Simulation summary

crystal, space group, system, functional, remark, result, measured
B1 InAs, -, "+1.6% biaxial strain in (111), no Poisson relaxation", GFN1-xTB (tight binding), -, E_strain 5.608 meV atom⁻¹; mean in-plane stress σ_∥ (positive = tensile) 2.813 GPa, -
orthorhombic strontium zirconium hafnium oxide Sr2ZrHfO6, "Amm2, orthorhombic", -, HSEsol, -, theoretical electronic band gap 5.08 eV, -
tetragonal calcium niobium oxide CaNb2O6, "P42/mnm, tetragonal", (001) in-plane biaxial strain of -3.6%, PBEsol, -, effective mass of electrons 1.30 m_0, -
trigonal yttrium gallium aluminum nitride YGa3Al2N6, "P3m1, trigonal", -, r2SCAN, -, formation enthalpy -1.02 eV per atom, -
trigonal calcium titanium molybdenum oxide CaTiMoO6, "P312, trigonal", -, LAK, -, theoretical minimum direct band gap 3.247 eV, -
YZr2Ni3Al3, Imm2, -1.2% biaxial strain in the (001) plane, MACE-MPA-0 (machine-learned potential), -, E_strain 2.844 meV atom⁻¹; mean in-plane stress σ_∥ (positive = tensile) -2.298 GPa, -
cuprite (Cu2O), -, -, WC, -, theoretical minimum direct band gap 0.508 eV, band gap 2.1 eV (cuprite)
rhombohedral cobalt indium tin sulfide Co3InSnS2, "R-3m, rhombohedral", -, mBJ, -, theoretical electronic band gap 0.34 eV, -
half-Heusler ScPdSb, F-43m, -, PBE, without LO-TO splitting, highest Γ-point phonon frequency 206 cm-1, -
rhombohedral intermetallic Li4Cd2PbSn, "R-3m, rhombohedral", -, LDA (VWN), -, electronic DOS in a window of about ±0.2 eV centered on the Fermi energy 0.335 states/eV per atom, -
PtSSe, -, "2D sheet, at the lattice parameters of SnSSe", HSE06@PBE, doubtful, electron affinity χ 4.87 eV, -
monoclinic titanium niobium vanadium nitride Ti2NbVN4, "C2/m, monoclinic", -, r2SCAN, -, mean atomic volume 9.7 Å³ per atom, -